Relaxed structures from a DFT study of atomic H adsorbed on Rh(211) precovered with 2.2 (MeCp) per nm²

They can include metastable forms and reference structures, such as a clean host or a free molecule. Learned potentials proposed many of the starting structures, and made any amorphous part.

A slab (C24H28Rh120), relaxed in rev-vdW-DF2 with the first 60 atoms held:
172
Lattice="13.4753 0 0 -2.6951 13.2031 0 0 0 27.5" pbc="T T F"
Rh 6.738 0 6
Rh -0.27 1.32 6
Rh 6.199 2.641 6
Rh -0.808 3.961 6
Rh 5.66 5.281 6
Rh -1.347 6.601 6
Rh 5.121 7.922 6
Rh -1.887 9.242 6
Rh 4.582 10.562 6
Rh -2.426 11.883 6
Rh 2.156 0.44 6.778
Rh 8.624 1.76 6.778
Rh 1.617 3.081 6.778
Rh 8.085 4.401 6.778
Rh 1.078 5.721 6.778
Rh 7.546 7.042 6.778
Rh 0.539 8.362 6.778
Rh 7.007 9.682 6.778
Rh 0 11.002 6.778
Rh 6.468 12.323 6.778
Rh 11.05 0.88 7.556
Rh 4.043 2.2 7.556
Rh 10.511 3.521 7.556
Rh 3.504 4.841 7.556
Rh 9.972 6.161 7.556
Rh 2.965 7.482 7.556
Rh 9.433 8.802 7.556
Rh 2.426 10.122 7.556
Rh 8.894 11.443 7.556
Rh 1.887 12.763 7.556
Rh 0 0 8.334
Rh 6.468 1.32 8.334
Rh -0.539 2.641 8.334
Rh 5.929 3.961 8.334
Rh -1.078 5.281 8.334
Rh 5.39 6.601 8.334
Rh -1.617 7.922 8.334
Rh 4.851 9.242 8.334
Rh -2.156 10.562 8.334
Rh 4.312 11.883 8.334
Rh 8.894 0.44 9.112
Rh 1.887 1.76 9.112
Rh 8.355 3.081 9.112
Rh 1.347 4.401 9.112
Rh 7.816 5.721 9.112
Rh 0.808 7.042 9.112
Rh 7.277 8.362 9.112
Rh 0.27 9.682 9.112
Rh 6.738 11.002 9.112
Rh -0.269 12.323 9.112
Rh 4.312 0.88 9.89
Rh 10.78 2.2 9.89
Rh 3.773 3.521 9.89
Rh 10.241 4.841 9.89
Rh 3.234 6.161 9.89
Rh 9.702 7.482 9.89
Rh 2.695 8.802 9.89
Rh 9.163 10.122 9.89
Rh 2.156 11.443 9.89
Rh 8.624 12.763 9.89
Rh 6.732 0 10.665
Rh 13.191 1.312 10.663
Rh 6.184 2.633 10.658
Rh 12.654 3.961 10.653
Rh 5.643 5.276 10.659
Rh 12.11 6.6 10.658
Rh 5.104 7.923 10.66
Rh 11.575 9.242 10.664
Rh 4.568 10.562 10.664
Rh 11.039 11.881 10.66
Rh 2.15 0.413 11.417
Rh 8.604 1.764 11.434
Rh 1.594 3.075 11.396
Rh 8.066 4.368 11.433
Rh 1.056 5.734 11.41
Rh 7.528 7.038 11.392
Rh 0.518 8.357 11.424
Rh 6.988 9.694 11.411
Rh -0.012 11.007 11.429
Rh 6.454 12.316 11.427
Rh 11.048 0.877 12.215
Rh 4.047 2.178 12.195
Rh 10.507 3.517 12.181
Rh 3.503 4.852 12.195
Rh 9.971 6.142 12.194
Rh 2.963 7.484 12.192
Rh 9.436 8.815 12.194
Rh 2.429 10.121 12.219
Rh 8.893 11.446 12.19
Rh 1.894 12.76 12.187
Rh 13.47 0 13.02
Rh 6.458 1.319 13.039
Rh 12.922 2.643 13.019
Rh 5.916 3.958 13.008
Rh 12.389 5.272 13.023
Rh 5.378 6.609 13.023
Rh 11.849 7.916 13.028
Rh 4.847 9.24 13.033
Rh -2.158 10.573 13.019
Rh 4.316 11.876 13.027
Rh 8.865 0.437 13.675
Rh 1.844 1.779 13.662
Rh 1.316 4.372 13.669
Rh 7.775 5.745 13.668
Rh 7.252 8.336 13.674
Rh 0.24 9.678 13.669
Rh 0.74 7.006 13.827
Rh 8.28 3.086 13.946
Rh 6.685 10.966 13.851
Rh -0.33 12.328 13.899
Rh 10.769 2.21 14.436
Rh 3.709 3.51 14.397
Rh 9.643 7.471 14.397
Rh 2.149 11.456 14.442
Rh 4.25 0.915 14.494
Rh 10.18 4.872 14.471
Rh 3.165 6.118 14.47
Rh 2.608 8.771 14.481
Rh 9.123 10.079 14.463
Rh 8.557 12.738 14.47
C 0.822 6.943 15.988
C 6.857 10.914 16.025
C -0.151 11.67 16.023
C -0.632 13.018 15.985
H 1.016 0.101 16.105
C 8.491 2.415 16.063
H 5.861 3.466 16.099
C 8.002 3.765 16.07
H 6.355 5.173 16.105
H 7.847 1.548 16.233
H -0.892 5.645 16.194
C 1.951 6.004 16.248
C 1.398 8.288 16.233
H -0.791 10.797 16.167
C 3.179 0.726 16.349
C 9.941 2.419 16.348
C 9.165 4.649 16.337
H -1.289 7.37 16.257
H 5.197 9.569 16.273
C 7.993 9.984 16.279
H 4.728 11.278 16.272
C 1.293 11.691 16.343
C 7.426 12.264 16.255
C 10.328 3.819 16.502
C 6.617 4.171 16.483
H 0.752 9.115 16.527
C 1.654 13.101 16.517
H 2.159 2.614 16.595
H 1.765 4.973 16.555
C -0.539 6.621 16.557
C 3.133 6.75 16.573
C 2.785 8.173 16.576
H 7.821 8.954 16.598
C 5.506 10.57 16.603
C 9.18 10.74 16.56
C 8.827 12.162 16.556
H 6.777 13.083 16.562
H 9.034 5.626 16.808
H 5.247 0.214 17.049
H 10.409 1.644 16.962
H 11.246 4.124 17.002
H 10.084 10.35 17.03
H 1.753 10.919 16.968
H 9.43 12.927 17.049
C 2.917 1.998 17.109
H 4.02 6.352 17.068
H 3.367 8.926 17.106
H 3.833 2.597 17.229
H 6.555 4.19 17.589
H -0.491 6.594 17.665
H 5.553 10.584 17.711
H 2.532 1.768 18.121

A slab (C24H28Rh120), relaxed in rev-vdW-DF2 with the first 60 atoms held:
172
Lattice="13.4753 0 0 -2.6951 13.2031 0 0 0 27.5" pbc="T T F"
Rh 6.738 0 6
Rh -0.27 1.32 6
Rh 6.199 2.641 6
Rh -0.808 3.961 6
Rh 5.66 5.281 6
Rh -1.347 6.601 6
Rh 5.121 7.922 6
Rh -1.887 9.242 6
Rh 4.582 10.562 6
Rh -2.426 11.883 6
Rh 2.156 0.44 6.778
Rh 8.624 1.76 6.778
Rh 1.617 3.081 6.778
Rh 8.085 4.401 6.778
Rh 1.078 5.721 6.778
Rh 7.546 7.042 6.778
Rh 0.539 8.362 6.778
Rh 7.007 9.682 6.778
Rh 0 11.002 6.778
Rh 6.468 12.323 6.778
Rh 11.05 0.88 7.556
Rh 4.043 2.2 7.556
Rh 10.511 3.521 7.556
Rh 3.504 4.841 7.556
Rh 9.972 6.161 7.556
Rh 2.965 7.482 7.556
Rh 9.433 8.802 7.556
Rh 2.426 10.122 7.556
Rh 8.894 11.443 7.556
Rh 1.887 12.763 7.556
Rh 0 0 8.334
Rh 6.468 1.32 8.334
Rh -0.539 2.641 8.334
Rh 5.929 3.961 8.334
Rh -1.078 5.281 8.334
Rh 5.39 6.601 8.334
Rh -1.617 7.922 8.334
Rh 4.851 9.242 8.334
Rh -2.156 10.562 8.334
Rh 4.312 11.883 8.334
Rh 8.894 0.44 9.112
Rh 1.887 1.76 9.112
Rh 8.355 3.081 9.112
Rh 1.347 4.401 9.112
Rh 7.816 5.721 9.112
Rh 0.808 7.042 9.112
Rh 7.277 8.362 9.112
Rh 0.27 9.682 9.112
Rh 6.738 11.002 9.112
Rh -0.269 12.323 9.112
Rh 4.312 0.88 9.89
Rh 10.78 2.2 9.89
Rh 3.773 3.521 9.89
Rh 10.241 4.841 9.89
Rh 3.234 6.161 9.89
Rh 9.702 7.482 9.89
Rh 2.695 8.802 9.89
Rh 9.163 10.122 9.89
Rh 2.156 11.443 9.89
Rh 8.624 12.763 9.89
Rh 13.189 1.318 10.662
Rh 6.181 2.636 10.655
Rh 12.651 3.96 10.66
Rh 5.645 5.284 10.66
Rh 12.113 6.602 10.668
Rh 5.108 7.92 10.66
Rh 11.581 9.238 10.661
Rh 4.575 10.561 10.661
Rh 11.033 11.876 10.668
Rh 4.028 13.196 10.657
Rh 2.137 0.436 11.391
Rh 8.603 1.739 11.413
Rh 1.596 3.094 11.409
Rh 8.07 4.397 11.393
Rh 1.057 5.715 11.427
Rh 7.531 7.059 11.417
Rh 0.519 8.365 11.434
Rh 6.992 9.67 11.43
Rh -0.015 10.976 11.425
Rh 6.452 12.322 11.422
Rh 11.05 0.875 12.193
Rh 4.041 2.211 12.191
Rh 10.518 3.508 12.197
Rh 3.501 4.846 12.189
Rh 9.974 6.176 12.197
Rh 2.963 7.483 12.212
Rh 9.433 8.803 12.19
Rh 2.427 10.118 12.181
Rh 8.893 11.445 12.218
Rh 1.89 12.74 12.193
Rh 13.458 0.005 13.032
Rh 6.456 1.318 13.023
Rh -0.539 2.638 13.029
Rh 5.924 3.963 13.017
Rh 12.394 5.275 13.036
Rh 5.384 6.597 13.013
Rh 11.844 7.931 13.033
Rh 4.844 9.236 13.019
Rh 11.308 10.562 13.025
Rh 4.305 11.878 13.03
Rh 1.861 1.736 13.671
Rh 8.317 3.094 13.672
Rh 7.792 5.684 13.663
Rh 0.781 7.037 13.674
Rh 6.71 10.993 13.669
Rh -0.312 12.347 13.663
Rh 8.82 0.44 13.824
Rh 1.294 4.37 13.85
Rh 7.215 8.335 13.886
Rh 0.212 9.69 13.902
Rh 4.254 0.874 14.395
Rh 10.186 4.824 14.401
Rh 2.693 8.818 14.439
Rh 10.694 2.21 14.481
Rh 3.73 3.482 14.459
Rh 3.169 6.144 14.466
Rh 9.647 7.431 14.495
Rh 9.152 10.095 14.455
Rh 2.103 11.478 14.483
Rh 8.536 12.752 14.481
C 7.13 7.546 15.948
C 8.86 0.498 15.984
C 1.469 4.34 16.025
H 6.248 6.91 16.035
C 0.417 9.042 16.029
C 7.117 8.977 16.011
C -0.064 10.39 15.987
H -1.11 10.683 16.106
H 6.776 1.033 16.243
C 9.506 1.813 16.248
H -0.218 8.168 16.178
H 6.212 9.57 16.154
H 4.38 12.491 16.193
C 7.241 12.705 16.232
H -0.2 3.009 16.272
C 2.598 3.401 16.274
H -0.656 4.722 16.284
C 2.048 5.686 16.257
C 8.491 7.093 16.297
C 1.86 9.066 16.349
C 1.052 11.302 16.346
C 8.475 9.452 16.353
H 8.914 2.683 16.543
C 2.221 10.474 16.517
H 6.992 11.685 16.526
C 7.483 0.245 16.552
C 11.156 0.177 16.576
C 10.883 1.615 16.587
H 2.416 2.375 16.599
C 0.118 4.006 16.606
C 3.791 4.148 16.555
C 3.449 5.571 16.553
H 1.407 6.51 16.569
C 9.304 8.25 16.56
H 0.018 13.183 16.586
H 8.685 6.102 16.714
H 4.697 3.75 17.015
H 4.058 6.331 17.046
H 2.323 8.299 16.976
H 8.62 10.324 17.002
H 3.119 10.791 17.048
H 11.508 2.336 17.111
C 0.799 12.586 17.089
H 9.317 12.932 17.085
H 11.18 9.107 17.199
H 1.712 13.197 17.168
H 11.118 7.328 17.283
C 10.532 8.249 17.421
H 7.527 0.224 17.659
H 0.169 4.013 17.714
H 0.448 12.374 18.117
H 10.246 8.312 18.487

A slab (C24H28Rh120), relaxed in rev-vdW-DF2 with the first 60 atoms held:
172
Lattice="13.4753 0 0 -2.6951 13.2031 0 0 0 27.5" pbc="T T F"
Rh 6.738 0 6
Rh -0.27 1.32 6
Rh 6.199 2.641 6
Rh -0.808 3.961 6
Rh 5.66 5.281 6
Rh -1.347 6.601 6
Rh 5.121 7.922 6
Rh -1.887 9.242 6
Rh 4.582 10.562 6
Rh -2.426 11.883 6
Rh 2.156 0.44 6.778
Rh 8.624 1.76 6.778
Rh 1.617 3.081 6.778
Rh 8.085 4.401 6.778
Rh 1.078 5.721 6.778
Rh 7.546 7.042 6.778
Rh 0.539 8.362 6.778
Rh 7.007 9.682 6.778
Rh 0 11.002 6.778
Rh 6.468 12.323 6.778
Rh 11.05 0.88 7.556
Rh 4.043 2.2 7.556
Rh 10.511 3.521 7.556
Rh 3.504 4.841 7.556
Rh 9.972 6.161 7.556
Rh 2.965 7.482 7.556
Rh 9.433 8.802 7.556
Rh 2.426 10.122 7.556
Rh 8.894 11.443 7.556
Rh 1.887 12.763 7.556
Rh 0 0 8.334
Rh 6.468 1.32 8.334
Rh -0.539 2.641 8.334
Rh 5.929 3.961 8.334
Rh -1.078 5.281 8.334
Rh 5.39 6.601 8.334
Rh -1.617 7.922 8.334
Rh 4.851 9.242 8.334
Rh -2.156 10.562 8.334
Rh 4.312 11.883 8.334
Rh 8.894 0.44 9.112
Rh 1.887 1.76 9.112
Rh 8.355 3.081 9.112
Rh 1.347 4.401 9.112
Rh 7.816 5.721 9.112
Rh 0.808 7.042 9.112
Rh 7.277 8.362 9.112
Rh 0.27 9.682 9.112
Rh 6.738 11.002 9.112
Rh -0.269 12.323 9.112
Rh 4.312 0.88 9.89
Rh 10.78 2.2 9.89
Rh 3.773 3.521 9.89
Rh 10.241 4.841 9.89
Rh 3.234 6.161 9.89
Rh 9.702 7.482 9.89
Rh 2.695 8.802 9.89
Rh 9.163 10.122 9.89
Rh 2.156 11.443 9.89
Rh 8.624 12.763 9.89
Rh 6.731 -0.001 10.666
Rh 13.19 1.312 10.664
Rh 6.184 2.632 10.658
Rh 12.654 3.962 10.655
Rh 5.643 5.274 10.657
Rh 12.111 6.601 10.659
Rh 5.104 7.923 10.659
Rh 11.575 9.242 10.666
Rh 4.568 10.562 10.663
Rh 11.038 11.881 10.663
Rh 2.147 0.413 11.418
Rh 8.604 1.765 11.434
Rh 1.593 3.075 11.396
Rh 8.067 4.367 11.43
Rh 1.055 5.735 11.412
Rh 7.53 7.037 11.388
Rh 0.518 8.357 11.426
Rh 6.99 9.693 11.405
Rh -0.015 11.008 11.432
Rh 6.453 12.318 11.425
Rh 11.048 0.877 12.217
Rh 4.046 2.179 12.193
Rh 10.509 3.518 12.182
Rh 3.503 4.85 12.192
Rh 9.973 6.144 12.195
Rh 2.961 7.484 12.189
Rh 9.438 8.82 12.197
Rh 2.427 10.123 12.215
Rh 8.892 11.444 12.192
Rh 1.891 12.762 12.186
Rh 13.467 -0.001 13.023
Rh 6.457 1.32 13.039
Rh 12.922 2.644 13.02
Rh 5.917 3.958 13.007
Rh 12.393 5.276 13.026
Rh 5.38 6.605 13.018
Rh 11.853 7.917 13.032
Rh 4.846 9.238 13.031
Rh 11.311 10.571 13.027
Rh 4.313 11.877 13.03
Rh 8.863 0.439 13.672
Rh 1.843 1.78 13.661
Rh 1.317 4.375 13.671
Rh 7.778 5.743 13.663
Rh 7.25 8.332 13.661
Rh 0.244 9.678 13.673
Rh 0.748 7.013 13.846
Rh 6.678 10.958 13.826
Rh 8.283 3.088 13.947
Rh -0.33 12.328 13.902
Rh 10.77 2.208 14.436
Rh 3.71 3.51 14.395
Rh 9.646 7.473 14.399
Rh 2.152 11.461 14.442
Rh 4.247 0.917 14.494
Rh 10.185 4.875 14.472
Rh 3.177 6.119 14.462
Rh 2.627 8.779 14.47
Rh 9.099 10.074 14.489
Rh 8.547 12.728 14.472
C 0.89 6.983 16.018
C 6.834 10.902 15.983
C -0.133 11.673 16.029
C -0.635 13.014 15.987
H 1.009 0.082 16.108
C 8.485 2.419 16.063
H 5.87 3.5 16.105
C 8.014 3.775 16.073
H 6.382 5.2 16.096
H 7.829 1.561 16.233
H -0.76 10.791 16.176
C 7.364 12.255 16.241
C 3.163 0.739 16.348
C 9.936 2.403 16.346
C 9.188 4.643 16.34
H -0.842 5.708 16.25
C 2.005 6.026 16.265
H -1.216 7.438 16.294
H 6.896 8.059 16.312
C 1.493 8.32 16.256
C 7.938 9.961 16.316
H 5.804 10.651 16.267
C 1.31 11.718 16.348
C 10.343 3.798 16.499
C 6.634 4.199 16.484
C 1.649 13.133 16.52
H 6.706 13.078 16.512
H 2.106 2.609 16.586
H 1.809 4.999 16.579
C -0.473 6.683 16.599
C 3.209 6.753 16.559
C 2.89 8.181 16.557
H 0.866 9.153 16.57
C 9.118 10.742 16.586
C 8.762 12.162 16.566
H 9.07 5.615 16.825
C 7.653 8.607 16.902
H 10.395 1.622 16.959
H 11.268 4.093 16.991
H 4.1 6.34 17.036
H 8.563 7.987 16.95
H 3.516 8.931 17.044
H 1.783 10.957 16.976
H 5.237 0.261 17.052
C 2.883 2.014 17.096
H 10.011 10.36 17.084
H 9.352 12.931 17.067
H 3.788 2.634 17.197
H 6.573 4.23 17.59
H -0.418 6.669 17.706
H 7.262 8.721 17.932
H 2.518 1.788 18.116

A slab (C24H28Rh120), relaxed in rev-vdW-DF2 with the first 60 atoms held:
172
Lattice="13.4753 0 0 -2.6951 13.2031 0 0 0 27.5" pbc="T T F"
Rh 6.738 0 6
Rh -0.27 1.32 6
Rh 6.199 2.641 6
Rh -0.808 3.961 6
Rh 5.66 5.281 6
Rh -1.347 6.601 6
Rh 5.121 7.922 6
Rh -1.887 9.242 6
Rh 4.582 10.562 6
Rh -2.426 11.883 6
Rh 2.156 0.44 6.778
Rh 8.624 1.76 6.778
Rh 1.617 3.081 6.778
Rh 8.085 4.401 6.778
Rh 1.078 5.721 6.778
Rh 7.546 7.042 6.778
Rh 0.539 8.362 6.778
Rh 7.007 9.682 6.778
Rh 0 11.002 6.778
Rh 6.468 12.323 6.778
Rh 11.05 0.88 7.556
Rh 4.043 2.2 7.556
Rh 10.511 3.521 7.556
Rh 3.504 4.841 7.556
Rh 9.972 6.161 7.556
Rh 2.965 7.482 7.556
Rh 9.433 8.802 7.556
Rh 2.426 10.122 7.556
Rh 8.894 11.443 7.556
Rh 1.887 12.763 7.556
Rh 0 0 8.334
Rh 6.468 1.32 8.334
Rh -0.539 2.641 8.334
Rh 5.929 3.961 8.334
Rh -1.078 5.281 8.334
Rh 5.39 6.601 8.334
Rh -1.617 7.922 8.334
Rh 4.851 9.242 8.334
Rh -2.156 10.562 8.334
Rh 4.312 11.883 8.334
Rh 8.894 0.44 9.112
Rh 1.887 1.76 9.112
Rh 8.355 3.081 9.112
Rh 1.347 4.401 9.112
Rh 7.816 5.721 9.112
Rh 0.808 7.042 9.112
Rh 7.277 8.362 9.112
Rh 0.27 9.682 9.112
Rh 6.738 11.002 9.112
Rh -0.269 12.323 9.112
Rh 4.312 0.88 9.89
Rh 10.78 2.2 9.89
Rh 3.773 3.521 9.89
Rh 10.241 4.841 9.89
Rh 3.234 6.161 9.89
Rh 9.702 7.482 9.89
Rh 2.695 8.802 9.89
Rh 9.163 10.122 9.89
Rh 2.156 11.443 9.89
Rh 8.624 12.763 9.89
Rh 6.727 0.001 10.666
Rh 13.193 1.318 10.659
Rh 6.193 2.637 10.657
Rh 12.662 3.959 10.66
Rh 5.641 5.274 10.668
Rh 12.112 6.595 10.656
Rh 5.104 7.92 10.66
Rh 11.572 9.238 10.655
Rh 4.566 10.562 10.659
Rh 11.034 11.884 10.659
Rh 2.141 0.453 11.413
Rh 8.607 1.767 11.438
Rh 1.605 3.06 11.441
Rh 8.072 4.373 11.431
Rh 1.063 5.721 11.421
Rh 7.526 7.037 11.392
Rh 0.518 8.34 11.414
Rh 6.987 9.695 11.41
Rh -0.016 11.001 11.396
Rh 6.448 12.316 11.428
Rh 11.047 0.881 12.212
Rh 4.043 2.206 12.19
Rh 10.514 3.518 12.185
Rh 3.503 4.842 12.227
Rh 9.974 6.142 12.192
Rh 2.965 7.476 12.194
Rh 9.432 8.816 12.19
Rh 2.433 10.112 12.192
Rh 8.891 11.45 12.189
Rh 1.891 12.779 12.192
Rh 13.469 -0.001 13.014
Rh 6.462 1.336 13.032
Rh 12.925 2.632 13.01
Rh 5.918 3.958 13.011
Rh 12.395 5.277 13.023
Rh 5.374 6.606 13.029
Rh 11.847 7.92 13.025
Rh 4.852 9.24 13.027
Rh 11.315 10.565 13.016
Rh 4.311 11.877 13.033
Rh 8.863 0.441 13.676
Rh 1.318 4.388 13.67
Rh 7.778 5.75 13.67
Rh 7.253 8.338 13.673
Rh 0.232 9.698 13.67
Rh -0.295 12.29 13.667
Rh 0.734 7.042 13.831
Rh 6.685 10.968 13.849
Rh 1.819 1.719 13.923
Rh 8.279 3.099 13.954
Rh 10.752 2.208 14.44
Rh 9.644 7.478 14.395
Rh 2.103 11.423 14.395
Rh 4.3 0.836 14.463
Rh 3.72 3.49 14.471
Rh 10.2 4.88 14.462
Rh 3.144 6.153 14.486
Rh 2.611 8.817 14.472
Rh 9.126 10.084 14.457
Rh 8.556 12.746 14.467
C 1.892 0.763 15.979
H 5.869 3.733 16.049
C 0.788 7.125 15.994
C 6.866 10.922 16.024
H 1.089 0.028 16.08
C 1.678 2.182 16.067
C 8.463 2.493 16.078
H 0.177 3.76 16.063
C 8.032 3.863 16.085
H 6.498 5.387 16.141
H 13.009 2.125 16.213
H -1.001 5.912 16.204
C 1.413 8.452 16.242
C 3.296 0.468 16.308
H 7.79 1.651 16.263
C 9.918 2.441 16.35
C 2.999 2.817 16.348
C 9.228 4.699 16.344
C 1.883 6.15 16.252
H -1.296 7.655 16.269
H 5.222 9.563 16.271
C 8.007 9.998 16.277
H 4.734 11.268 16.278
C 7.426 12.276 16.253
C 3.965 1.724 16.511
C 0.372 2.773 16.514
C 10.361 3.827 16.496
C 6.67 4.351 16.481
H 0.809 9.317 16.523
H 1.657 5.137 16.574
C 3.093 6.85 16.577
C -0.587 6.864 16.566
C 2.795 8.282 16.581
H 7.84 8.969 16.602
C 5.52 10.568 16.603
C 9.19 10.762 16.555
C 8.828 12.181 16.553
H 6.771 13.091 16.556
H 0.91 12.719 16.745
H 9.137 5.681 16.816
H 10.355 1.654 16.972
H 4.915 1.842 17.031
H 3.058 3.695 17.003
H 11.295 4.101 16.984
H 10.101 10.377 17.013
H 9.427 12.948 17.049
H 3.961 6.42 17.081
H 3.406 9.019 17.099
H 0.366 2.885 17.616
H 6.582 4.333 17.585
H -0.538 6.834 17.673
H 5.569 10.578 17.711

A slab (C24H29Rh120), relaxed in rev-vdW-DF2 with the first 60 atoms held:
173
Lattice="13.4753 0 0 -2.6951 13.2031 0 0 0 25" pbc="T T F"
Rh 6.738 0 6
Rh -0.27 1.32 6
Rh 6.199 2.641 6
Rh -0.808 3.961 6
Rh 5.66 5.281 6
Rh -1.347 6.601 6
Rh 5.121 7.922 6
Rh -1.887 9.242 6
Rh 4.582 10.562 6
Rh -2.426 11.883 6
Rh 2.156 0.44 6.778
Rh 8.624 1.76 6.778
Rh 1.617 3.081 6.778
Rh 8.085 4.401 6.778
Rh 1.078 5.721 6.778
Rh 7.546 7.042 6.778
Rh 0.539 8.362 6.778
Rh 7.007 9.682 6.778
Rh 0 11.002 6.778
Rh 6.468 12.323 6.778
Rh 11.05 0.88 7.556
Rh 4.043 2.2 7.556
Rh 10.511 3.521 7.556
Rh 3.504 4.841 7.556
Rh 9.972 6.161 7.556
Rh 2.965 7.482 7.556
Rh 9.433 8.802 7.556
Rh 2.426 10.122 7.556
Rh 8.894 11.443 7.556
Rh 1.887 12.763 7.556
Rh 0 0 8.334
Rh 6.468 1.32 8.334
Rh -0.539 2.641 8.334
Rh 5.929 3.961 8.334
Rh -1.078 5.281 8.334
Rh 5.39 6.601 8.334
Rh -1.617 7.922 8.334
Rh 4.851 9.242 8.334
Rh -2.156 10.562 8.334
Rh 4.312 11.883 8.334
Rh 8.894 0.44 9.112
Rh 1.887 1.76 9.112
Rh 8.355 3.081 9.112
Rh 1.347 4.401 9.112
Rh 7.816 5.721 9.112
Rh 0.808 7.042 9.112
Rh 7.277 8.362 9.112
Rh 0.27 9.682 9.112
Rh 6.738 11.002 9.112
Rh -0.269 12.323 9.112
Rh 4.312 0.88 9.89
Rh 10.78 2.2 9.89
Rh 3.773 3.521 9.89
Rh 10.241 4.841 9.89
Rh 3.234 6.161 9.89
Rh 9.702 7.482 9.89
Rh 2.695 8.802 9.89
Rh 9.163 10.122 9.89
Rh 2.156 11.443 9.89
Rh 8.624 12.763 9.89
Rh 13.189 1.319 10.659
Rh 6.182 2.643 10.659
Rh 12.652 3.96 10.664
Rh 5.646 5.281 10.662
Rh 12.116 6.6 10.661
Rh 5.111 7.919 10.665
Rh 11.572 9.235 10.664
Rh 4.564 10.557 10.655
Rh 11.038 11.884 10.653
Rh 4.026 13.197 10.654
Rh 2.134 0.454 11.412
Rh 8.608 1.756 11.387
Rh 1.596 3.075 11.426
Rh 8.067 4.411 11.405
Rh 1.063 5.725 11.428
Rh 7.528 7.037 11.424
Rh 0.531 8.336 11.42
Rh 6.982 9.686 11.441
Rh -0.022 10.996 11.396
Rh 6.45 12.288 11.431
Rh 11.051 0.863 12.193
Rh 4.039 2.203 12.188
Rh 10.515 3.538 12.196
Rh 3.506 4.838 12.214
Rh 9.969 6.163 12.19
Rh 2.966 7.479 12.191
Rh 9.431 8.798 12.216
Rh 2.428 10.1 12.199
Rh 8.893 11.44 12.182
Rh 1.886 12.772 12.189
Rh 6.458 1.324 13.016
Rh 12.933 2.635 13.032
Rh 5.925 3.958 13.03
Rh 12.383 5.284 13.019
Rh 5.391 6.593 13.03
Rh 11.85 7.922 13.019
Rh 11.305 10.569 13.017
Rh 4.303 11.891 13.006
Rh -2.694 13.199 13.026
Rh 4.855 9.251 13.053
Rh 8.859 0.466 13.665
Rh 8.328 3.052 13.661
Rh 1.322 4.397 13.671
Rh 7.262 8.357 13.675
Rh 0.228 9.704 13.662
Rh -0.296 12.296 13.671
Rh 1.827 1.736 13.848
Rh 7.757 5.678 13.827
Rh 0.737 7.035 13.892
Rh 6.682 11.022 13.955
Rh 10.727 2.195 14.398
Rh 3.222 6.174 14.45
Rh 9.163 10.133 14.437
Rh 2.096 11.44 14.399
Rh 4.256 0.838 14.46
Rh 3.709 3.499 14.47
Rh 10.176 4.792 14.489
Rh 9.633 7.446 14.473
Rh 2.602 8.828 14.544
Rh 8.577 12.803 14.473
H 4.314 9.235 14.694
C 1.978 1.711 16.023
C 7.912 5.63 15.983
C 0.923 6.336 16.005
C 0.35 7.648 15.965
H 0.341 5.421 16.131
H -0.715 7.863 16.068
C 6.897 10.352 16.074
H 4.271 11.416 16.137
C 6.417 11.705 16.082
H 4.776 13.12 16.101
H 0.23 0.455 16.248
C 8.45 6.98 16.243
H 6.249 9.49 16.247
C 3.085 0.744 16.264
H -0.121 2.189 16.308
H 7.96 2.785 16.306
C 2.593 3.042 16.262
C 9.011 4.683 16.315
H 6.88 5.385 16.268
C 2.357 6.453 16.349
C 7.587 12.58 16.345
C 1.394 8.629 16.353
C 8.349 10.345 16.353
H 7.797 7.806 16.516
H 0.22 10.433 16.548
C 8.747 11.743 16.501
C 5.036 12.124 16.498
C 0.613 1.423 16.605
C 4.297 1.458 16.556
C 3.991 2.889 16.556
H 1.977 3.879 16.587
C 10.194 5.457 16.587
C 9.846 6.878 16.568
C 2.61 7.886 16.557
H 0.186 12.919 16.572
H 10.159 0.35 16.826
H 9.625 2.704 16.948
C 8.718 3.329 16.898
H 5.184 1.037 17.03
H 4.626 3.634 17.04
H 2.851 5.713 16.988
H 8.813 9.567 16.964
H 9.672 12.044 16.99
H 11.085 5.069 17.087
H 10.439 7.643 17.072
H 3.457 8.252 17.139
C 1.031 9.9 17.071
H 1.894 10.58 17.158
H 4.984 12.168 17.603
H 0.67 1.399 17.712
H 8.325 3.443 17.927
H 0.679 9.67 18.095
